DFT results

When NbTa₄Se₁₀ (space group Cm, monoclinic) is calculated with HSE06+D3(BJ) (remark: doubtful: it includes the strain energy of another functional's geometry), the E_form is -0.93 eV per atom.
We ran r2SCAN meta-GGA on Al₃Ga₂AsSb₄ (space group Cm, monoclinic) (uniaxial [010] strain of +1%) (remark: doubtful) and found that its average electron effective mass is 0.09 m_e.
When CuNi₃Co₃ (space group Cm, monoclinic) is calculated with MACE-MPA-0 (machine-learned potential), the cell volume per atom is 11.1 Å³ per atom.
We ran AM05+U on double perovskite CrSr₂SbO₆ (space group C2/m, monoclinic) (ferromagnetic alignment) and found that its magnetic moment per atom is 0.30 μ_B/atom.
We ran GW (G0W0 from r²SCAN) on PtBaO₃ (space group P6₃22, hexagonal) and found that its calculated smallest valence-to-conduction band gap at the same k-point is 4.074 eV.
When GaIn₂Sc₂N₅ (space group R-3m, rhombohedral) is calculated with AM05, the cell volume per atom is 11.4 Å³ per atom.
We ran DFT (PBEsol) on SnCoCd₂ (space group P6₃/mmc, hexagonal) and found that its cell volume per atom is 18.3 Å³ per atom.
When RuAl3 (space group P63/mmc) (+2% biaxial strain in the (11-20) plane) is calculated with DFT (PBEsol), the cell volume per atom is 15.6 Å³ per atom.